Calculated properties

compound, case, theory, remark, result
bilayer of α-In2Se3-type Ga2Se3 (fourfold side down) on α-In2Se3-type Ga2Se3 (fourfold side up) midway between AcBbA BaAcB and AcBbA CbBaC stacking, "sites labeled bottom to top, uppercase for anions and lowercase for cations", optB86b-vdW, not checked against measurements; sensitive to the choice of valence shells, energy relative to AcBbA BaAcB stacking 12.95 meV per unit cell; van der Waals gap (distance between facing atomic planes) 3.331 angstrom
bilayer of α-In2Se3-type In2S3 (fourfold side down) on α-In2Se3-type In2S3 (fourfold side up) with its upper layer shifted 7/12 of the cell's long diagonal from AcBbA AcCbA stacking, "sites lettered from the bottom, anions in capitals, AcBbA BaAcB is at 1/3", r2SCAN+rVV10, "not checked against measurements; a layer's own planes slip at some shifts, so it may keep its form only by symmetry", energy relative to AcBbA BaAcB stacking 15.35 meV per unit cell; van der Waals gap (distance between facing atomic planes) 3.071 angstrom
a bilayer of α-In2Se3-type Ga2S3 (fourfold side down) on α-In2Se3-type Ga2S3 (fourfold side up) in AcBbA AcCbA stacking, "sites lettered from the bottom, anions in capitals", HSE06-D3(BJ) on r2SCAN+rVV10 geometries, "not checked against measurements; sensitive to the layer spacing, which this method didn't relax", energy relative to AcBbA BaAcB stacking 94.83 meV per unit cell